Task: estimate the PBEsol result for LiMnVO₄ [Cmcm] (remark: not the ground state).
Answer: formation energy -2.14 eV/atom

Task: estimate the RPBE result for a neutral Ni vacancy defect in delta-Al₃Ni₂ (simulation box of 30 atoms).
Answer: density of states within about 0.4 eV of the Fermi level 0.321 states/eV per atom

Task: estimate the r²SCAN result for CsRbLiInCl₆ [R3m].
Answer: density 3.342 g/cm³, mean distance to the nearest neighbour 2.747 Å, lattice constant a 7.259 Å, lattice constant c 36.11 Å, mean distance from Cs to its 12 nearest neighbours 3.662 Å and mean distance from Rb to its 12 nearest neighbours 3.659 Å

Q: What does PBEsol give for the (11-20) Be₃ZnS₂Te₂ surface [R3m] (9.6 Å slab)?
A: The ionization potential is 5.41 eV.